First-principles data

Calculations on the F atom at the [1-100]-axis symmetric tilt grain boundary on the (11-22) plane of hcp Ru (one Ru atom replaced by solute per 0.95 nm² of GB, 0.8 Å from the boundary plane) with r²SCAN (remark: this method missed its lab check) yield a segregation energy from a substitutional site in bulk Ru (negative if bound) of -0.98 eV.